Calculated properties

Compound	Symmetry	System	Theory	Result
Ta2O5	Cmmm	N substituting for O (site 1 of 3), 20% N	PBEsol	unit-cell parameter a 3.855 Å; lattice constant b 13.07 Å; length of lattice vector c 3.900 Å; mean dopant–neighbour distance over the 2 closest atoms 1.975 Å; per-atom volume change ΔV/V0 1.590 %
Rh3Hf3Si2Ge	P3, No. 143	-	PBEsol	unit-cell parameter a 6.482 Å; length of lattice vector c 3.844 Å
Sn2TeS2Se	Cm, No. 8	-	PBE+D3(BJ)	unit-cell parameter a 13.72 Å; lattice constant b 3.838 Å; length of lattice vector c 6.589 Å; mass density 5.545 g cm⁻³; mean nearest-neighbour (NN) spacing 2.658 Å; conventional unit-cell parameter β 118.7 °
ScGeSbTe4	R3m, No. 160	-	rev-vdW-DF2	unit-cell parameter a 4.200 Å; length of lattice vector c 41.21 Å; mass density 5.933 g cm⁻³; mean nearest-neighbour (NN) spacing 2.911 Å; average distance from Sc to its 6 nearest neighbors 2.943 Å
TiZrSi4	Amm2, No. 38	scandium replacing zirconium, 11.1% Sc doping	PBE	unit-cell parameter a 3.625 Å; lattice constant b 3.624 Å; length of lattice vector c 14.24 Å; mean dopant–neighbour distance over the 10 closest atoms 2.796 Å; per-atom volume change ΔV/V0 -0.037 %
Pb3Sn2S2Se3	Cm	-	PBEsol	unit-cell parameter a 7.288 Å; lattice constant b 4.219 Å; length of lattice vector c 17.39 Å
AlZn2Zr	P4/mmm, No. 123	cadmium replacing aluminum, 25% Cd doping	PBEsol	unit-cell parameter a 4.049 Å; length of lattice vector c 4.041 Å; mean dopant–neighbour distance over the 12 closest atoms 2.894 Å; per-atom volume change ΔV/V0 2.078 %
CdI2-type stannic selenide	-	indium replacing tin, 1-in-9 doping, with -1% equibiaxial strain parallel to (0001)	rev-vdW-DF2	unit-cell parameter a 3.803 Å; length of lattice vector c 6.141 Å; mean dopant–neighbour distance over the 6 closest atoms 2.764 Å; per-atom volume change ΔV/V0 -0.273 %